Calculated properties

## glassy InGaZnO$_{4}$, Re replacing Ga, arithmetic mean over sites
HSE06 results
remark: this method failed its lab check; a learned potential made the glass; only 2 of 6 sites gave a value
charge-state transition level (0/1-) referenced to the VBM: 3.12 eV
charge-state transition level (0/1-) under the CBM: -0.43 eV
charge-state transition level (1+/1-) referenced to the VBM: 3.09 eV
charge-state transition level (1+/1-) under the CBM: -0.40 eV